- Pd in Fm-3m, cadmium as a solute on the (111) face, substitutional Cd on a first-layer Pd site at the base of the {100}-microfaceted (A) step of unreconstructed (557), terrace width 13.4 Å, Cd spacing 8.2 Å along the step: DFT-PBEsol z − z(unrelaxed step edge) -1.96 Å, lateral offset from the unrelaxed step edge toward the lower terrace 1.65 Å, d_min(Cd-Pd) 2.72 Å
- Ni in Fm-3m, adsorbed O* on the (111) facet, unreconstructed vicinal (557), A-type steps, 12.0 Å terraces, one O per 7.3 Å of step, O in an hcp site at the step, bound to 2 terrace and 1 step-foot Ni atoms: DFT-PBEsol z − z(unrelaxed step edge) -0.80 Å, lateral offset from the unrelaxed step edge toward the lower terrace 2.95 Å, d_min(O-Ni) 1.81 Å
- Ru in P63/mmc, adsorbed C* on the (0001) facet, unreconstructed vicinal (01-19) surface, close-packed A-type step (square microfacet), alternating A and B steps, average terrace width 10.5 Å, one C per 8.1 Å of step length, C in an fcc hollow site at the step, bound to 2 terrace and 1 step-foot Ru atoms: DFT-PBEsol z − z(unrelaxed step edge) -1.03 Å, lateral offset from the unrelaxed step edge toward the lower terrace 3.20 Å, d_min(C-Ru) 1.92 Å
- Mo in Im-3m, adsorbed F* on the (110) facet, surface: vicinal (5 4 -1) (no reconstruction), step-edge direction: [1-11], terrace width: 11.5 Å, coverage: 1 F per 8.1 Å of step, adsorption site: step, coordination: 2 step-edge Mo: DFT-PBEsol z − z(unrelaxed step edge) 1.28 Å, lateral offset from the unrelaxed step edge toward the lower terrace 0.66 Å, d_min(F-Mo) 2.08 Å
- Cu in Fm-3m, manganese as a solute on the (100) face, substitutional Mn on a top-layer Cu site at the step foot of unreconstructed vicinal (9 -1 1), 11.4 Å wide terraces, one Mn every 7.6 Å along the [011] step direction: DFT-PBEsol z − z(unrelaxed step edge) -1.63 Å, lateral offset from the unrelaxed step edge toward the lower terrace 1.35 Å, d_min(Mn-Cu) 2.51 Å
- Rh in Fm-3m, adsorbed O* on the (111) facet, unreconstructed vicinal (332), close-packed B-type steps (triangular microfacet), terrace width 12.3 Å, one O per 8.0 Å of step length, O at a step site bound to 2 step-edge Rh: DFT-PBEsol z − z(unrelaxed step edge) 1.05 Å, lateral offset from the unrelaxed step edge toward the lower terrace 0.53 Å, d_min(O-Rh) 1.86 Å
- Pt in Fm-3m, adsorbed O* on the (111) facet, fcc-site O* at the step with 2 Pt(terrace) and 1 Pt(step foot) as bonded neighbors, 1 O* per 8.3 Å of close-packed B step (triangular microfacet), unreconstructed vicinal (332), 12.8 Å terraces: DFT-PBEsol z − z(unrelaxed step edge) -1.04 Å, lateral offset from the unrelaxed step edge toward the lower terrace 2.65 Å, d_min(O-Pt) 2.01 Å